Computed values

RbK3In2Cl6 [C2/m] | r²SCAN+rVV10 shifted to the HSE06 gap | long-wavelength refractive index 1.77 | high-frequency dielectric constant ε_∞ 3.14 | optical constant n at 589 nm 1.82 | Δn (long-wavelength limit) 0.005 | birefringence (λ = 589 nm) 0.003 | Abbe coefficient 20
NaTh2P3 [Immm] | r²SCAN+rVV10 shifted to the HSE06 gap | long-wavelength refractive index 3.44 | high-frequency dielectric constant ε_∞ 11.9 | optical constant n at 589 nm 3.82 | Δn (long-wavelength limit) 0.241 | birefringence (λ = 589 nm) 0.610 | energy at which direct absorption first reaches 1 per micrometre 1.16 eV
Cu2HgSiTe3S [Cm] | r²SCAN+rVV10 shifted to the HSE06 gap | long-wavelength refractive index 3.27 | high-frequency dielectric constant ε_∞ 10.7 | optical constant n at 589 nm 3.74 | Δn (long-wavelength limit) 0.292 | birefringence (λ = 589 nm) 0.298 | energy at which direct absorption first reaches 1 per micrometre 0.99 eV
Li2MgGeSe4 [Pmn21] | r²SCAN shifted to the HSE06 gap | long-wavelength refractive index 2.22 | high-frequency dielectric constant ε_∞ 4.92 | optical constant n at 589 nm 2.34 | Δn (long-wavelength limit) 0.017 | birefringence (λ = 589 nm) 0.016 | Abbe coefficient 12
TlBiSnS3 [P21/m] | r²SCAN shifted to the HSE06 gap + SOC | long-wavelength refractive index 3.81 | high-frequency dielectric constant ε_∞ 14.5 | optical constant n at 589 nm 4.35 | Δn (long-wavelength limit) 0.300 | birefringence (λ = 589 nm) 0.299 | energy at which direct absorption first reaches 1 per micrometre 1.08 eV
KMgNpCl6 [P-31c] | r²SCAN+rVV10 shifted to the HSE06 gap | long-wavelength refractive index 1.64 | high-frequency dielectric constant ε_∞ 2.70 | optical constant n at 589 nm 1.66 | Δn (long-wavelength limit) 0.040 | birefringence (λ = 589 nm) 0.045 | Abbe coefficient 46
K2MnCr2S6 [C2/m] | r²SCAN shifted to the HSE06 gap | long-wavelength refractive index 2.80 | high-frequency dielectric constant ε_∞ 7.84 | optical constant n at 589 nm 2.99 | Δn (long-wavelength limit) 0.493 | birefringence (λ = 589 nm) 1.099 | energy at which direct absorption first reaches 1 per micrometre 1.43 eV
C7H5ClO2Ru [P21/c] | r²SCAN+rVV10 shifted to the HSE06 gap | long-wavelength refractive index 1.85 | high-frequency dielectric constant ε_∞ 3.41 | optical constant n at 589 nm 1.89 | Δn (long-wavelength limit) 0.146 | birefringence (λ = 589 nm) 0.171 | Abbe coefficient 27
C8H20Br2CoO6 [P-1] | r²SCAN+rVV10 shifted to the HSE06 gap | long-wavelength refractive index 1.57 | high-frequency dielectric constant ε_∞ 2.46 | optical constant n at 589 nm 1.58 | Δn (long-wavelength limit) 0.041 | birefringence (λ = 589 nm) 0.044 | Abbe coefficient 70
PrMo2SbO9 [C2/c] | r²SCAN shifted to the HSE06 gap | long-wavelength refractive index 2.00 | high-frequency dielectric constant ε_∞ 4.00 | optical constant n at 589 nm 2.06 | Δn (long-wavelength limit) 0.028 | birefringence (λ = 589 nm) 0.032 | Abbe coefficient 24
C12H34Gd2N2O26P4 [P-1] | r²SCAN+rVV10 shifted to the HSE06 gap | long-wavelength refractive index 1.59 | high-frequency dielectric constant ε_∞ 2.53 | optical constant n at 589 nm 1.60 | Δn (long-wavelength limit) 0.048 | birefringence (λ = 589 nm) 0.051 | Abbe coefficient 65
Cm4Zr3TiO14 [R-3m] | r²SCAN shifted to the HSE06 gap | long-wavelength refractive index 2.11 | high-frequency dielectric constant ε_∞ 4.47 | optical constant n at 589 nm 2.16 | Δn (long-wavelength limit) 0.019 | birefringence (λ = 589 nm) 0.020 | Abbe coefficient 34